Computed values

Task: estimate the PBEsol result for the (110) face of Al7 Co1 (space group P2/m) (7.2 Å film) (remark: doubtful).
Answer: N(E) within ~0.2 eV of EF 0.574 states/eV per atom

Q: What does WC give for the (110) face of Li1 Sc1 (space group P4/mmm) (12.5 Å film)?
A: The N(E) within ~0.2 eV of EF is 1.425 states/eV per atom.

Task: estimate the PBE result for the (10-10) face of Ba1 S3 Ta1 (space group P6_3/mmc) (18.0 Å film) (remark: doubtful).
Answer: N(E) within ~0.2 eV of EF 0.275 states/eV per atom

Task: estimate the r2SCAN+rVV10 result for Ag (space group R-3m).
Answer: N(E) within ~0.2 eV of EF 0.271 states/eV per atom and average band velocity magnitude at EF 13.59 10⁵ m/s